First-principles data

Crystal, Space group, Case, Method, Calculated band gap [eV], observed
Cu2ZrS3, C2/m, -, DFT-HSE06, 1.52, -
Al5GaSe6, Cm, -, HSE06+D3, 2.05, -
Ga3Al2As3Sb2, Cm, "(010) surface, 4.1 Å film", DFT-PBEsol, 1.42, -
iron germanide (Fe2Ge), I4/mmm, "(110) facet, 10.8 Å thin film", HISS, 0.00, -
Na4H8InBO8Cl2, P-4m2, -, DFT-PBEsol, 3.47, -
Ta3Mo intermetallic, P2_1/m, "(010) facet, 6.9 Å thin film", PBEsol+DMFT, 0.00, -
cadmium magnesium zinc sulfide (Cd4MgZnS6), P1, -, r²SCANh, 2.62, -
TaV2Co5 intermetallic, I4/mmm, -, BEEF-vdW, 0.00, -
Ba2Sr3Ta4O15, P3m1, -, mTASK, 4.43, -
Ru3CoRh2Al6, Cmmm, -, DFT-HSE06, 0.00, -
PdNiSn intermetallic, -, "thin film exposing the (010) face, ca. 9 Å thick, in the ordered crystal's own setting", DFT-HSE06, 0.00, -
VCr intermetallic, Cmmm, -, r²SCAN+rVV10, 0.00, -
hafnium tantalum silicide (HfTaSi), P4/nmm, "(100) facet, 5.7 Å thin film", DFT-r2SCAN, 0.00, -
Cr2Fe4AlGa intermetallic, P-4m2, -, PBEsol+DMFT, 0.00, -
As2BaP, C2/m, -, DFT-r2SCAN, 0.68, -
molybdenum carbide (Mo2C), Pnnm, "(010) facet, 5.2 Å thin film", DFT-HSE06, 0.00, "bulk Mo2C (hexagonal, L'3 type, P63/mmc): band gap = 0 eV (a metal, no gap)"
barium tantalum oxide (BaTa2O6), C2/m, -, DFT-HSE06, 5.62, BaTa2O6 (orthorhombic): band gap = 4.1 eV
ordered In0.4Al0.6N(100), C2, 14.6 Å thin film, DFT-HSE06, 1.59, -
ZrPt6Ag, P4/mmm, -, DFT-r2SCAN, 0.00, -
GeSi2(001), Pmna, 5.5-Å-thick slab passivated with hydrogen, DFT-HSE06, 2.65, -
palladium zinc antimonide (Pd8Zn2Sb), C2/m, -, DFT-HSE06, 0.00, -
MoRu2Ni intermetallic, Imm2, -, HISS+SOC, 0.00, -
NbNiAs, Pnma, "(001) surface, 14.4 Å film", r²SCAN+rVV10, 0.00, -
palladium germanide (Pd3Ge), Pnma, "(010) facet, 3.9 Å thin film", SG4, 0.00, -